Computed values

Compound & Symmetry & System & Theory & Remark & Average nearest-neighbour interatomic distance [angstrom] & Slab thickness between the outermost nuclei [angstrom] & Smallest interatomic separation [angstrom] \\
\hline
L11 CoPt(11-20) slab & - & 9.3 Å thin film & PBEsol & - & 2.516 & 7.899 & 2.395 \\
hexagonal RbPb2AsBr2(11-20) slab & P-6m2, no. 187 & 8.6 Å thin film & r²SCAN & - & 3.023 & 7.409 & 2.861 \\
trigonal TiTaC(11-20) slab & P3m1, no. 156 & 6.1 Å thin film & PBEsol & - & 2.062 & 4.512 & 2.020 \\
cubic AuGe2(311) slab & Fm-3m, no. 225 & 3.7 Å thin film & PBEsol & - & 2.435 & 2.742 & 2.424 \\
Mg3SSeTe & Imm2 & (100) surface, 4.3 Å film & PBEsol & - & 2.468 & 4.876 & 2.366 \\
monoclinic NbWSi4(010) slab & P21/m, no. 11 & 4.6 Å thin film & PBEsol & - & 2.538 & 2.720 & 2.515 \\
rhombohedral AgAlTe2(11-20) slab & R-3m, no. 166 & 4.1 Å thin film & PBE & - & 2.637 & 3.344 & 2.629 \\
hexagonal CoFe(11-20) slab & P-6m2, no. 187 & 7.5 Å thin film & PBE & not the ground state & 2.413 & 6.473 & 2.375 \\